tungsten carbide (WC) (space group P6̄m2), Br diffusing interstitially, Br on the C site with that atom kicked out in the ground state, along the fastest diffusion direction, in the (001) plane by RPBE + harmonic transition-state theory on rescaled r²SCAN geometries and vibrations (remark: not checked against measurements; the small cell strains the interstitial, raising its energy; the small cell strains the saddle, raising its energy; one saddle of the network is mostly a move of host atoms, with an assumed prefactor; a lower path may have been missed; most of the impurity would be trapped at vacancies, so a measured diffusivity would be lower) -> log10 diffusivity (m²/s, T = 100 °C) -87.1, log10 diffusivity (m²/s, T = 400 °C) -51.4, log10 diffusivity (m²/s, T = 800 °C) -34.9, effective activation energy of diffusivity, −kB d(ln D)/d(1/T), at 400 °C 5.93 eV, log₁₀[D₀/(m² s⁻¹)] at 400 °C -7.0
trinickel aluminide (Ni₃Al) (space group Pm3̄m), I diffusing interstitially, stable configuration: substitutional I on the Al sublattice plus the ejected Al atom by RPBE + harmonic transition-state theory on rescaled r²SCAN geometries and vibrations (remark: not checked against measurements; run without spin, though r2SCAN would give the crystal moments; the lowest interstitial has a host atom off its site, which may take a high barrier to reach; in the undisturbed crystal it would dissolve less, bind to vacancies much more strongly and perhaps move faster; the small cell strains the interstitial, raising its energy; the small cell strains the saddle, raising its energy; one saddle of the network is mostly a move of host atoms, with an assumed prefactor; most of the impurity would be trapped at vacancies, so a measured diffusivity would be lower; reaching this path from the most stable site may cost more) -> log10 diffusivity (m²/s, T = 100 °C) -23.8, log10 diffusivity (m²/s, T = 400 °C) -16.8, log10 diffusivity (m²/s, T = 800 °C) -13.7, effective activation energy of diffusivity, −kB d(ln D)/d(1/T), at 400 °C 1.13 eV, log₁₀[D₀/(m² s⁻¹)] at 400 °C -8.3
hafnium nitride (HfN) (space group Fm3̄m), Ar diffusing interstitially, stable configuration: substitutional Ar on the N sublattice plus the ejected N atom by r²SCAN + harmonic transition-state theory (remark: not checked against measurements; the small cell strains the interstitial, raising its energy; the small cell strains the saddle, raising its energy; one saddle of the network is mostly a move of host atoms, with an assumed prefactor; most of the impurity would be trapped at vacancies, so a measured diffusivity would be lower) -> log10 diffusivity (m²/s, T = 100 °C) -36.1, log10 diffusivity (m²/s, T = 400 °C) -23.0, log10 diffusivity (m²/s, T = 800 °C) -16.9, effective activation energy of diffusivity, −kB d(ln D)/d(1/T), at 400 °C 2.18 eV, log₁₀[D₀/(m² s⁻¹)] at 400 °C -6.6
excess chlorine atom in a-Ti₃₅Si₂₂N₄₃, ensemble average over cells, tunneling effects ignored by RPBE + harmonic transition-state theory on rescaled r²SCAN geometries and vibrations (remark: not checked against measurements; a site's energy may be too low, if the glass itself settled; a most stable site has a host atom moved to another place, and a lower one may have been missed; mostly host atoms move at a saddle, so the prefactor is poor; the glass itself settled at a site, which makes this unsure; the chain of hops may not join up in DFT; for H in metallic glasses such barriers are mostly above the measured ones; a learned potential made the glass; may be off by several orders of magnitude) -> log₁₀[D(25 °C)/(m²/s)] -68.4, log₁₀[D(100 °C)/(m²/s)] -56.1, log₁₀[D(400 °C)/(m²/s)] -34.2
osmium (Os) (space group P6₃/mmc), N diffusing interstitially, along the slowest direction, in the (001) plane by r²SCAN+rVV10 + harmonic transition-state theory on rescaled r²SCAN geometries and vibrations (remark: the same calculation in r2SCAN missed its lab check on diffusivities; reaching this path from the most stable site may cost more) -> log10 diffusivity (m²/s, T = 100 °C) -28.9, log10 diffusivity (m²/s, T = 400 °C) -18.8, log10 diffusivity (m²/s, T = 800 °C) -14.1, effective activation energy of diffusivity, −kB d(ln D)/d(1/T), at 400 °C 1.69 eV, log₁₀[D₀/(m² s⁻¹)] at 400 °C -6.1
titanium disilicide (TiSi₂) (space group Fddd), I diffusing interstitially, stable configuration: substitutional I plus the Si it ejects, parallel to [001], the direction of highest diffusivity, shortest cell edge a, longest c by PBEsol + harmonic transition-state theory on rescaled r²SCAN geometries and vibrations (remark: not checked against measurements; the small cell strains the interstitial, raising its energy; the small cell strains the saddle, raising its energy; one saddle of the network is mostly a move of host atoms, with an assumed prefactor; one hop wasn't confirmed by a DFT saddle, so a barrier may be higher; most of the impurity would be trapped at vacancies, so a measured diffusivity would be lower) -> log10 diffusivity (m²/s, T = 100 °C) -46.0, log10 diffusivity (m²/s, T = 400 °C) -28.3, log10 diffusivity (m²/s, T = 800 °C) -20.1, effective activation energy of diffusivity, −kB d(ln D)/d(1/T), at 400 °C 2.94 eV, log₁₀[D₀/(m² s⁻¹)] at 400 °C -6.3
MoSi2 (space group I4/mmm), B migration by the interstitial mechanism, in the fastest direction, along [001] by RPBE + harmonic transition-state theory on rescaled r²SCAN geometries and vibrations (remark: not checked against measurements; most of the impurity would be trapped at vacancies, so a measured diffusivity would be lower) -> log10 diffusivity (m²/s, T = 100 °C) -33.3, log10 diffusivity (m²/s, T = 400 °C) -21.1, log10 diffusivity (m²/s, T = 800 °C) -15.5, effective activation energy of diffusivity, −kB d(ln D)/d(1/T), at 400 °C 2.03 eV, log₁₀[D₀/(m² s⁻¹)] at 400 °C -6.0
dititanium nitride (Ti₂N) (space group P4₂/mnm), I diffusing interstitially, along [001], the fastest diffusion direction by r²SCAN + harmonic transition-state theory (remark: not checked against measurements; the lowest interstitial has a host atom off its site, which may take a high barrier to reach; in the undisturbed crystal it would dissolve less, bind to vacancies more strongly and perhaps move faster; the small cell strains the interstitial, raising its energy; the small cell strains the saddle, raising its energy; one saddle of the network is mostly a move of host atoms, with an assumed prefactor; most of the impurity would be trapped at vacancies, so a measured diffusivity would be lower; reaching this path from the most stable site may cost more) -> log10 diffusivity (m²/s, T = 100 °C) -14.8, log10 diffusivity (m²/s, T = 400 °C) -11.6, log10 diffusivity (m²/s, T = 800 °C) -10.2, effective activation energy of diffusivity, −kB d(ln D)/d(1/T), at 400 °C 0.53 eV, log₁₀[D₀/(m² s⁻¹)] at 400 °C -7.7